{"compound": "Pd4Ag3Au", "space_group": "R-3m", "method": "DFT-LDA", "remark": "doubtful: it includes the strain energy of another functional's geometry", "mixing enthalpy with respect to R-3m PdAg and R-3m PdAu [meV per atom]": -11.15}